First-principles data

[r²SCAN] MnCoZn4 in P4/mmm: average DOS within approximately ±0.2 eV of the Fermi level = 0.478 states/eV per atom, spin polarization near EF = -41.60 %, highest spin moment of any atom = 3.957 Bohr magnetons
[HSE12s] Ga3MoNbTi3 in P4mm: average DOS within approximately ±0.2 eV of the Fermi level = 0.664 states/eV per atom
[WC] TaVSi2As2 in P4mm: average DOS within approximately ±0.2 eV of the Fermi level = 0.268 states/eV per atom
[HISS+SOC] AlMo2TiN4 in P3m1: average DOS within approximately ±0.2 eV of the Fermi level = 0.233 states/eV per atom
[rev-vdW-DF2] Ga4InAs2Sb3 in R3m, ε_[0001] = +1.5%, uniaxial: average DOS within approximately ±0.2 eV of the Fermi level = 0.030 states/eV per atom
[r²SCAN] LiCuZn2 in P63/mmc: average DOS within approximately ±0.2 eV of the Fermi level = 0.384 states/eV per atom
[WC] Ti3In in Pm-3m: average DOS within approximately ±0.2 eV of the Fermi level = 1.088 states/eV per atom
[PBEsol+SOC] Ga2ZnZr in P4/mmm: average DOS within approximately ±0.2 eV of the Fermi level = 0.262 states/eV per atom, average Fermi velocity = 8.466 10⁵ m/s
[r2SCAN+rVV10] CuMgCa in P4/nmm: average DOS within approximately ±0.2 eV of the Fermi level = 0.535 states/eV per atom
[MS1] ReGe in P2_13, lattice parameters set to ReSi values: average DOS within approximately ±0.2 eV of the Fermi level = 0.632 states/eV per atom
[SCAN] PtIr in R-3m: average DOS within approximately ±0.2 eV of the Fermi level = 1.133 states/eV per atom, average Fermi velocity = 5.502 10⁵ m/s
[HSE06] CuAgTi2 in P4mm: average DOS within approximately ±0.2 eV of the Fermi level = 0.452 states/eV per atom, average Fermi velocity = 4.670 10⁵ m/s, Voigt–Reuss–Hill shear modulus = 59.83 GPa, E_VRH = 156.0 GPa, elastic modulus C11 = 185.0 GPa, elastic modulus C12 = 106.5 GPa